The complex formed by substitutional Al and substitutional Zn in silicon (charge 0, spin 1/2, about Cs symmetry, nucleus: Al with 3 Si at 2.40 to 2.41 Å and 1 Zn at 2.88 Å, part of the defect, 4.02 Å from the atom with the most spin) was studied in PBEsol on HSE06 geometries (remark: the cell is far too small for this state), where its quadrupole coupling eQVzz/h of ²⁷Al equals 25.0 MHz and its net spin on the atom (in its Voronoi cell) equals 0.015 electrons.
Within optB88-vdW//r²SCAN+rVV10, the reaction HfCl4 → HfCl4* (between the inhibitors) at a full inhibitor layer of 3-hexyne (bound by hexyne + H* → C6H11*; 2.7 per nm²) on amorphous TiO2 surface with an OH density of 4.1 nm⁻² (1.46 nm² cell) (remark: not checked against measurements; a lower path may exist; one patch of a glass that a learned potential made; the top may be a constrained point on the way into the layer) is found to have a transition-state energy (relative to the separated reactants) of -0.30 eV and an activation barrier (from the adsorbed state) of 1.53 eV.
Within HISS, B on Si's site in alpha-quartz SiO2 [P3221] (net spin 1 μB at charge 0 and 0 μB at charge -1) (remark: one vibration describes it poorly; the carrier changes its orbital on the way; from an extrapolated curve; such barriers missed their lab check, and real ones can be far lower) is found to have a classical capture barrier from the configuration-coordinate curves (hole capture at charge -1) of 0.26 eV.
gaseous GeClI (name: chloroiodogermylene) was studied in binary-encounter-Bethe (BEB) theory on Hartree-Fock orbitals with an ωB97M-V threshold (remark: not checked against measurements), where its peak total electron-impact ionization cross section equals 12.0 Å² and its electron energy at the peak of the ionization cross section equals 57 eV.
the elementary step CH3CH(CH2)CH3* → CH3CH(CH2)CH2* + H* at the Al/Ir-terminated (110) surface of IrAl was studied in RPBE//rev-vdW-DF2 (remark: not checked against measurements), where its reaction energy (each species adsorbed separately) equals -0.10 eV.
Within DFT-PBEsol, tetragonal ZrO2 in P42/nmc with Si at 6.25% of the cation sites and uncompensated O vacancies at 3.12% of the O sites (stress-free, one quasi-random Zr30Si2O62 cell) (remark: the same calculation in r2SCAN+rVV10 missed its lab check) is found to have a mean static permittivity (at fixed strain) of 41.4, a lowest principal static permittivity (at fixed strain) of 29.0, a middle principal static permittivity (at fixed strain) of 42.1 and a highest principal static permittivity (at fixed strain) of 53.2.
Within optB88-vdW//rev-vdW-DF2, RuO(tmm) adsorbed on Ru(10-11) (tmm: trimethylenemethane) (remark: the same calculation in rev-vdW-DF2 missed its lab check) is found to have a formation energy (against Ru(s), CH4(g), H2O(g) and H2(g)) of 2.32 eV.
Within r²SCAN+rVV10, a free-standing HfO2 slab (parent phase: monoclinic P21/c, orientation: (111), cation layers: 5) (with 4 HF taken up on each face per 49 Å² cell) (remark: not checked against measurements; sensitive to the arrangement of H; the k-mesh can miss a band edge) is found to have an ionisation energy (mean of both faces) of 7.84 eV, an electron affinity (mean of both faces) of 3.17 eV and a computed band gap (counting any surface states) of 4.7 eV.
Within scalar-relativistic LDA, an isolated pair of neutral As and Xe atoms (lowest electronic state found, relative to the separate atoms) (remark: not checked against measurements) is found to have an interaction energy (0.3 Å apart) of 10446.3 eV, an interaction energy (0.35 Å apart) of 7092.9 eV, an interaction energy (0.4 Å apart) of 4955.6 eV, an interaction energy (0.45 Å apart) of 3487.6 eV, an interaction energy (0.5 Å apart) of 2532.8 eV and an interaction energy (0.6 Å apart) of 1440.3 eV.
The O self-interstitial in beta-gallium oxide [C2/m] (charge +1, at a 3-fold site of O, C1 symmetry, atom: the defect's O, with 1 O and 1 Ga as neighbours) was studied in DFT-r2SCAN, where its bond angle O-O-Ga equals 116 degrees.
Within DFT-r2SCAN, Cl replacing Si at a (011) twin boundary in NiSi (MnP-type) (1.51 solute atoms per nm²) is found to have a shortest Cl-Ni distance of 2.25 Å, a Bader charge of the Cl solute of -0.58 e and an expansion normal to the boundary, relative to the clean one of 0.07 Å.
Within scalar-relativistic r²SCAN, an isolated pair of neutral Ca and Nb atoms (lowest electronic state found) is found to have a highest occupied orbital energy (2 Å apart) of -3.51 eV, a highest occupied orbital energy (2.2 Å apart) of -3.46 eV and a highest occupied orbital energy (2.4 Å apart) of -3.47 eV.
The reaction Si-O + NH3 → Si-NH2 + H-O of one molecule with one Si-O bond in amorphous Al2SiO5 (at one 1.61 Å bond picked as typical, with the attacked Si bonded to 4 O, and the leaving O to 1 Si and 1 Al at an angle of 150° to the bond, with the molecule beside it, before it reacts) was studied in r²SCAN+rVV10 (remark: a learned potential made the glass; other bonds change too), where its distance from the attacked Si to the leaving O equals 1.63 Å, its distance from the attacked Si to the molecule's N equals 2.80 Å, its distance from the molecule's N to the transferred H equals 1.01 Å and its distance from the leaving O to the transferred H equals 2.00 Å.
gaseous TaO(NMe2)3 was studied in PBE0-D3(BJ), where its dipole moment equals 3.72 D, its HOMO energy equals -5.87 eV, its computed HOMO-LUMO gap equals 5.48 eV, its zero-point energy equals 652.4 kJ/mol, its standard entropy at 298 K equals 538 J/(mol K) and its harmonic wavenumber of the strongest infrared band equals 2982 cm-1.
Within rev-vdW-DF2, conversion of surface-bound cyclo[C(CH2)CHCHCHCH] to cyclo[C(CH)CHCHCHCH] by O adatoms, with OH* as co-product, on Rh(111) (remark: this method missed its lab check) is found to have an activation barrier from the separately adsorbed reactants of 1.66 eV.
Within HSE06 on r²SCAN geometries, an O atom (bonded to 1 In, 1 Ga and 1 Zn; 3.81 Å from the defect) at an O vacancy holding one H (charge -1; as H on metal; the missing O was bonded to 1 In, 1 Ga and 1 Zn; nearest metals Ga at 1.6 Å, In at 2.2 Å, Zn at 2.9 Å, In at 3.3 Å and In at 3.5 Å) in In-Ga-Zn oxide (amorphous, 5:1:6 metal atomic ratio) (remark: such values missed their lab check; a learned potential made the glass; it may ionize in a larger cell; metals trap two of the electrons, and in HSE06 such forms are almost never as stable as charge +1) is found to have a quadrupole coupling C_Q of ¹⁷O of -4.58 MHz.